First-principles data

| formula | symmetry | case | theory | remark | formation energy E<sub>f</sub> [eV] |
|---|---|---|---|---|---|
| cubic SrTiO3 | Pm-3m | neutral Sr vacancy, 40-atom cell, from the pure elements | optB88-vdW | doubtful: it includes the strain energy of another functional's geometry | 9.4 |
| AlGaScN<sub>3</sub> | P3m1 | neutral Ga-on-Sc antisite defect (Ga<sub>Sc</sub>), supercell size: 24 atoms, reference: pure elements | r²SCAN+rVV10 | doubtful: it includes the strain energy of another functional's geometry | 3.9 |
| ordered Hf<sub>0.5</sub>Ti<sub>0.5</sub>GeO<sub>4</sub> | Immm | neutral vacancy on the O sublattice (V<sub>O</sub>) (next to 1 Ge, 1 Hf and 1 Ti), supercell size: 36 atoms, reference: pure elements | DFT (PBE) | - | 4.4 |
| FeNaN | Cmc2<sub>1</sub> | neutral vacancy on the Na sublattice (V<sub>Na</sub>), biaxially strained by -1% in the (10-10) plane (ordered-cell indices), supercell of 24 atoms, chemical potentials of the pure elements | DFT (PBE) | - | 0.7 |